Task: estimate the HSE06+rVV10 on r2SCAN+rVV10 geometries result for one Cr adatom on freestanding monolayer h-BN with a single V_B, in-plane lattice expanded by 4% biaxially (as-landed position, N_sheet = 71 with PBC).
Answer: highest filled level relative to the vacuum (on the atom's side) -6.16 eV and lowest empty level relative to the vacuum (on the atom's side) -2.19 eV